ScCo6Ge6 (P6/mmm), (10-11) surface, 11.3 Å film by r2SCAN+rVV10 (remark: doubtful: it includes the strain energy of another functional's geometry) → specific surface energy 2.0 J m⁻²
Fe6CoNi (R-3m) by OFR2 → electronic DOS in a window of about ±0.4 eV centered on the Fermi energy 0.709 states/eV per atom, spin polarisation of the electronic states near the Fermi level -44.73 %, largest local spin magnetic moment μ_spin 2.761 Bohr magnetons
Na2In2AsP (P-1) by GGA-PBEsol → electron effective mass 0.11 mₑ
brookite (titania), (010) surface plane, 9.2 Å thick film by GGA-PBEsol → specific surface energy 1.0 J m⁻²; vs expt.: TiO2 (brookite, Pbca): mean surface energy = 1 J/m² (calorimetry)
VW3N4 (Pmm2), substitutional Mo impurity at the W site (Mo_W) (site 1 of 3), 1/12 substitution by r2SCAN+SOC (remark: doubtful: it includes the strain energy of another functional's geometry) → substitution energy E_sub -0.6 eV
Ni2GaSi (P4/mmm), (110) surface, 5.9 Å film by r²SCAN → electronic DOS in a window of about ±0.2 eV centered on the Fermi energy 0.432 states/eV per atom
Y3ScO6 (Cmc21), substitutional Al impurity at the Sc site (Al_Sc), 1/4 substitution by optPBE-vdW → computed widest band gap in the vicinity of the Fermi level 4.293 eV, computed energy of the lowest unoccupied state relative to the highest occupied state 4.293 eV
Cr2TiNbN4 (P1), S substituting for N (site 5 of 8), 1 in 16 by GGA-PBEsol → electronic DOS in a window of about ±0.4 eV centered on the Fermi energy 0.463 states/eV per atom, spin polarisation of the electronic states near the Fermi level -6.04 %, net μ_spin per cell 1.319 Bohr magnetons, largest local spin magnetic moment μ_spin 2.152 Bohr magnetons
LaNiAgSi2(100) slab (P4/nmm), 8.3 Å thick film by vdW-DF3-opt1 → electronic DOS in a window of about ±0.2 eV centered on the Fermi energy 0.650 states/eV per atom
La2Co2PbGe3Si2 (C2) by HSE → computed band gap 0.0 eV
RbKAgP (P21/m) by DSH → computed widest band gap in the vicinity of the Fermi level 2.385 eV, computed energy of the lowest unoccupied state relative to the highest occupied state 2.385 eV
ordered BiSbSe1.5Te1.5 (C2/m), neutral vacant Te site (Va_Te) (6-fold site), 30-atom supercell, elemental reference states by r2SCAN+D3(BJ) → ΔE_f 2.2 eV
ordered Cu2HgSiS2Te0.5Se1.5 (P1) by PET-OMat-S (machine-learned potential) → formation energy per atom -0.3 eV/atom
Sc4ZrN4 (I4/m), neutral Sc vacancy, 36-atom cell, from the pure elements by BEEF-vdW (remark: doubtful: it includes the strain energy of another functional's geometry) → ΔE_f 4.0 eV
beta-PbO2 (P42/mnm), (110) surface, 10.6 Å film by optB86b-vdW → electron affinity χ 7.3 eV
Cu3Au-type NbIr3, substitutional Na impurity at the Ir site (Na_Ir), 1/24 substitution by PBEsol+DMFT → largest persistent d-electron local moment in the paramagnet 0.044 Bohr magnetons, maximum short-time (τ = 0) d-shell moment 1.697 Bohr magnetons
In2F3(010) slab (C2/m), 4.3 Å thick film by r²SCAN → ionization potential 5.8 eV
Th3P4-type U3Sb4 by r²SCAN → computed energy of the lowest unoccupied state relative to the highest occupied state 0.000 eV
La2AgSi2(010) slab (C2/m), 4.4 Å thick film by r²SCAN (remark: doubtful: it includes the strain energy of another functional's geometry) → specific surface energy 1.1 J m⁻²
Zn6S5Se (C2), neutral Se antisite on the S site (Se_S) (site 3 of 3), 36-atom supercell, elemental reference states by DFT-LDA (remark: doubtful: it includes the strain energy of another functional's geometry) → ΔE_f 0.4 eV
KInTe2(100) slab (I4/mcm), 4.3 Å thick film by HSE → electron affinity χ 3.1 eV
Ta2NbGaN (Cmc21) by GGA-PBEsol → B_0 235 GPa
Y3Pt2Au3 (P31m), substitutional Lu impurity at the Y site (Lu_Y), 1/9 substitution by GGA-PBEsol → lattice constant a 7.239 Å, c-axis length 3.639 Å, mean distance between the dopant and its 10 nearest neighbours 3.006 Å, ΔV/V (per-atom volumes) -0.525 %
VNbO4(001) slab (P2/c), 10.0 Å thick film by GGA-PBEsol → electronic DOS in a window of about ±0.2 eV centered on the Fermi energy 0.334 states/eV per atom, spin polarisation of the electronic states near the Fermi level 99.15 %, largest local spin magnetic moment μ_spin 1.510 Bohr magnetons